crystal	system	method	remark	result
bare Al(111) surface	Ru atom (bonded to 4 O) of intact adsorbed RuO4, θ = 0.91 nm⁻²	PBEsol ΔSCF on r²SCAN+rVV10 geometries	not checked against measurements; at best metastable, as a reacted form is lower; less sure for a transition metal in a compound	Ru 3d5/2 BE shift from Ru with 4 bonded O neighbors in RuO4 vapor (WF of the adsorbate-free surface added) -8.97 eV
gas-phase ligand exchange Cu(iPr-amd) + SiCl4 → CuCl + SiCl3N(C(CH3)(NCH(CH3)2))(CH(CH3)2)	iPr-amd: N,N'-diisopropylacetamidinate	PW6B95-D3(BJ)//ωB97X-D3(BJ)	not checked against measurements	298 K activation enthalpy for the singlet channel measured from the separated-reactant asymptote -9.0 kJ/mol
α-Ga2O3:Cl (R-3c) with Cl_O on 2.08% of O sites, 1.3×10²¹ cm⁻³	periodic charge-neutral doping, pristine r2SCAN lattice constants, SOC not included	r2SCAN	not checked against measurements	no. of mobile electrons per dopant atom 1
the gas-phase addition MoO2(acac)2 + HI → MoO(acac)2(OH)I	acac: acetylacetonate	ωB97M-V//ωB97X-D3(BJ)	not checked against measurements	ΔH_rxn at 298 K 30.6 kJ/mol; reaction Gibbs free energy (T = 100 °C, p = 1 bar) 88.1 kJ/mol; reaction Gibbs free energy (T = 200 °C, p = 1 bar) 103.5 kJ/mol; reaction Gibbs free energy (T = 300 °C, p = 1 bar) 118.6 kJ/mol; reaction Gibbs free energy (T = 400 °C, p = 1 bar) 133.6 kJ/mol
a Si dangling bond (backed by two O and one Ge) near the interface of SiO2 on Ge(001)	1.1 Å into the amorphous SiO2 from interface 2, total charge +1, reaction: Si-H → bare Si + H in a nearby bond	r2SCAN	one path at one site in one model; a route with other bond changes is lower; more than one step, with one saddle converged; the same calculation in HSE06 missed its lab check	energy of the transition state relative to the neutral passivated site alone and a hole at the valence-band edge of Ge 2.57 eV
B3 AlAs	V_Al-Sn_Al, lowest-energy structure on the migration pathway	HSE06	a rival form or path lies close; not checked against measurements	lowest principal value of the force dipole tensor at defect charge q = -2, Fermi level at the top of the valence band (positive when it dilates the crystal) -2.4 eV; median eigenvalue of Pij for q = -2 and EF = Ev (positive = lattice expansion) -1.5 eV; P1 in the -2 charge state for EF = Ev (elastic dipole principal values ordered P1 ≥ P2 ≥ P3, positive for dilatation of the crystal) -1.0 eV
silicon dangling bond back-bonded to three O atoms near the interface of nitrided SiO2 on Si0.75Ge0.25(110) strained to the Si lattice	6.1 Å into the amorphous SiO2 from interface 1, total charge 0, reaction: Si• + HF → Si-F + H	LC-ωPBE	one path at one site in one model; the released atom ends up bonded, not free; the reactants have a lower arrangement; not checked against measurements	initial-state energy relative to the isolated neutral dangling bond and gas-phase HF -0.13 eV
a-In–Ga–Zn–O with cation ratio In:Ga:Zn = 2:3:1	In atom (bonded to 5 O; 3.59 Å from the defect) at an O vacancy (charge 0; the missing O was bonded to 2 In and 2 Ga; nearest metals In at 1.9 Å, Ga at 1.9 Å, Ga at 2.4 Å, In at 2.4 Å and In at 3.6 Å)	HSE06 on r²SCAN geometries	such values missed their lab check, which had only other elements; a learned potential made the glass	C_Q(¹¹⁵In) 303 MHz
a-In–Ga–Zn–O with cation ratio In:Ga:Zn = 2:1:3	Zn atom (bonded to 4 O; 3.07 Å from the defect) at an O vacancy holding one H (charge +1; as H on metal; the missing O was bonded to 1 In, 1 Ga and 1 Zn; nearest metals Zn at 1.9 Å, In at 2.2 Å, In at 3.0 Å, Zn at 3.1 Å and Zn at 3.1 Å)	r2SCAN	not checked against measurements; a learned potential made the glass; includes a lasting rearrangement of the glass; without the cell's charged background, about 0.2 eV higher per unit of positive charge; with the core hole its sign may differ	initial-state chemical shift of the Zn 1s binding energy from its mean in the defect-free film -0.35 eV; Zn 1s binding energy shift without final-state effects, relative to the same atom in the absence of the defect -0.44 eV
Ga dangling bond with N_3 back-bonding and an added H, near the SiO2/GaN interface on the polar faces	interface 1 (SiO2 on Ga-polar GaN(0001)), 0.6 Å into the GaN	HSE06	one site in one model	net spin magnetic moment in charge state 0 0.00 μ_B
amorphous ternary oxide containing gallium and zinc in a mole ratio of 5 to 1	O atom (bonded to 3 Ga; 3.63 Å from the defect) at an O vacancy (charge +2; the missing O was bonded to 4 Ga; nearest metals Ga at 2.0 Å, Ga at 2.1 Å, Ga at 2.3 Å, Ga at 2.4 Å and Ga at 3.6 Å)	r2SCAN	such values missed their lab check; a learned potential made the glass	C_Q (e²qQ/h) of ¹⁷O 5.59 MHz; electric field gradient asymmetry parameter 0.58
reaction TiCp2* → Ti(Cp)* + (Cp)* on Si-terminated TiSi(210) (axes b < c < a)	-	harmonic transition-state theory on optB88-vdW//rev-vdW-DF2	the same calculation in rev-vdW-DF2 missed its lab check on barriers; the surface itself rearranges; DFT didn't follow the whole path	log10(k1/s⁻¹), forward step, T = 200 °C 6.3; log10(k1/s⁻¹), forward step, T = 300 °C 7.5; log10(k1/s⁻¹), forward step, T = 400 °C 8.4